Computed values

| crystal | theory | result |
|---|---|---|
| H2N–Si–CH2–Si(NH)–OH dimers at +0.5% strain | PBE | strain and crowding energy 1.25 eV per dimer |
| Cl–Si–CH2–Si–Cl dimers | PBE | strain and crowding energy 1.10 eV per dimer; ionisation energy 5.47 eV |
| Si–CH2–Si dimer capped with H3C on the left and H on the right and strained by +0.5% | PBE | strain and crowding energy 0.46 eV per dimer; ionisation energy 3.80 eV |
| H–Si–CH2–Si(O)–OCH3 dimers at −1% strain | PBE | strain and crowding energy 1.11 eV per dimer; ionisation energy 3.52 eV |
| H3CO–Si(O)(O)–Si–CH3 dimers at +0.5% strain | PBE | strain and crowding energy 0.78 eV per dimer |
| H–Si(NH)–O–Si–Cl dimers at +0.5% strain | PBE | strain and crowding energy 0.94 eV per dimer; ionisation energy 5.12 eV |
| H–Si–Si(O)–F dimers at −0.5% strain | PBE | strain and crowding energy 0.93 eV per dimer; ionisation energy 5.71 eV |
| −1% strained surface of H3CO–Si–CH2–Si–OCH3 dimers | PBE | strain and crowding energy 1.01 eV per dimer; ionisation energy 3.55 eV |
| H2N–Si–Si(O)–H dimers | PBE | strain and crowding energy 1.10 eV per dimer |
| surface of H2N-Si-Si-Cl dimer units | PBE | strain and crowding energy 0.03 eV per dimer; ionisation energy 4.74 eV |
| H3C–Si(O)(O)–Si–NH2 surface dimer under −1.5% strain | PBE | strain and crowding energy 1.04 eV per dimer; ionisation energy 3.71 eV |
| silicon dimer with bridging oxygen, capped with fluorine on the left and CN on the right | PBE | strain and crowding energy 0.35 eV per dimer; ionisation energy 7.67 eV |